Simulation summary

| Formula | System | Theory | Remark | Result |
|---|---|---|---|---|
| threefold-coordinated Si atom with one dangling bond and three N neighbours, near the interface between Si3N4 and the polar faces of Al0.25Ga0.75N | interface 2, Al0.25Ga0.75N (000-1) (N face)/amorphous Si3N4, d = 5.1 Å into the Si3N4 | HSE06 | one site in one model; the glass itself may hold the carrier; this method missed its lab check | E(0/-1) − E_V, with E_V of Al0.25Ga0.75N 3.17 eV; conduction band minimum of Al0.25Ga0.75N minus the (0/-1) charge transition level 0.55 eV; defect level (0/-1) above E_V of a-Si3N4 2.48 eV; (0/-1) charge transition level below the CBM of amorphous Si3N4 1.97 eV |
| V_O defect in the interface region of Al2O3 on Al0.25Ga0.75N(0001) | amorphous Al2O3 on Al0.25Ga0.75N(000-1) (N face), interface no. 2, 2.9 Å from the interface into the Al2O3, site with 3 Al nearest neighbours | HISS | one site in one model; a metastable level in HSE06; includes a wider rearrangement of the stack; a lower structure may be missing; the same calculation in HSE06 missed its lab check | E(+2/+1) − E_V, with E_V of Al0.25Ga0.75N 2.72 eV |